Calculated properties

Crystal  Space group  Functional  G_VRH [GPa]  Hill-averaged Young's modulus [GPa]  C11 [GPa]  C12 [GPa]  C13 [GPa]  C33 [GPa]
tetragonal Th2AlH4  No. 140  MACE-MPA-0 (machine-learned potential)  59.68  149.0  160.9  56.39  59.84  224.7